When Pt at the Ti position (PtTi) in tetragonal SrTiO3 (charge +1, spin 1/2, about C1 symmetry, nucleus: Sr with 12 O at 2.64 to 2.86 Å, 3.38 Å from the atom with the most spin) is calculated with DD-PBE0 on HSE06 geometries (remark: some of the distortion may be the host's own), the ⁸⁷Sr quadrupolar coupling constant C_Q is 8.37 MHz and the Voronoi spin population of the atom is 0.001 electrons.